{"formula": "Ti6In2N", "sg": "P-3m1", "case": "neutral O interstitial, 27-atom cell, from the pure elements", "xc": "r²SCAN", "defect formation enthalpy ΔH_f [eV]": -3.7}
{"formula": "UCo3", "sg": "C2/m, #12", "case": "Fe-for-Co substitution (site 1 of 3), substituted fraction x = 1/27", "xc": "rVV10", "remark": "doubtful: it includes the strain energy of another functional's geometry", "ΔE_sub [eV]": 0.2}
{"formula": "Cd2Hg2SSe3", "sg": "Pm, #6", "case": "Te-for-S substitution, substituted fraction x = 1/4", "xc": "r²SCAN", "ΔE_sub [eV]": 0.4}
{"formula": "Sc6SnGeN", "sg": "F-43m", "xc": "HSE", "remark": "doubtful: it includes the strain energy of another functional's geometry", "formation energy per atom [eV atom⁻¹]": -0.9}
{"formula": "ZrTi2N3", "sg": "P-3m1, #164", "case": "neutral H interstitial, periodic cell with 48 atoms", "xc": "LDA", "density of states within about 0.4 eV of the Fermi energy [states/eV per atom]": 0.383}
{"formula": "(010) La6CO5 surface", "sg": "C2/m, #12", "case": "16.4-Å-thick slab", "xc": "MACE-MPA-0 (machine-learned potential)", "surface formation energy [J/m²]": 0.8}
{"formula": "(010) RbK2Cl3 surface", "sg": "Immm, #71", "case": "6.4-Å-thick slab", "xc": "GGA-PBEsol", "valence band maximum below the vacuum level [eV]": 6.1}
{"formula": "Ta5CN4", "sg": "P-6m2, #187", "xc": "r2SCAN-L", "density of states within about 0.4 eV of the Fermi energy [states/eV per atom]": 0.320}
{"formula": "YSi2", "case": "slab model of the (110) surface, thickness: approx. 8 Å", "xc": "GGA-PBEsol", "electron work function [eV]": 3.9}
{"formula": "Ti2ZnSb3", "sg": "P-4m2", "case": "Au substituting for Zn, 1 in 4", "xc": "HSE", "density of states within about 0.4 eV of the Fermi energy [states/eV per atom]": 0.481}
{"formula": "(100) Mg7Sn surface", "sg": "I4/mmm, #139", "case": "11.2-Å-thick slab", "xc": "r²SCAN", "surface formation energy [J/m²]": 0.8}
{"formula": "spinel ZnGa2O4", "case": "Co-for-Ga substitution, substituted fraction x = 1/8", "xc": "LDA", "ΔE_sub [eV]": 2.1}